Task: estimate the DD-PBE0 on HSE06 geometries result for a B–O defect pair (BGa–OAs) in gallium(III) arsenide (charge 0, spin 1/2, about C3v symmetry, nucleus: As with 1 B at 2.06 Å and 3 Ga at 2.47 to 2.49 Å, 2.06 Å from the atom with the most spin, mean of 3 alike) (remark: this charge is never the stable one).
Answer: quadrupole coupling constant e²qQ/h of ⁷⁵As 8.08 MHz and atomic spin population (Voronoi partitioning) 0.005 electrons